We ran DFT-r2SCAN on a Zn atom (neighbours O at 1.85, 1.95 and 2.01 Å; nearest metal In at 2.99 Å; 2.25 Å from the defect) at an O vacancy holding one H (charge 0; as H on metal; the missing O was bonded to 1 In, 1 Ga and 1 Zn; nearest metals In at 1.7 Å, Zn at 2.2 Å, Zn at 3.2 Å, In at 3.4 Å and Ga at 3.4 Å) in InGaZnO$_{4}$ (amorphous, low density, 4.75 g/cm³) (remark: not checked against measurements; a learned potential made the glass; the isotropic part lacks core polarization; this form is never the stable one in HSE06) and found that its zinc-67 isotropic hyperfine constant is 9.9 MHz, its smallest-magnitude principal component of the zinc-67 hyperfine interaction is 8.0 MHz, its intermediate-magnitude ⁶⁷Zn A-tensor principal component is 9.1 MHz and its principal ⁶⁷Zn HFCC (largest in magnitude) is 12.4 MHz.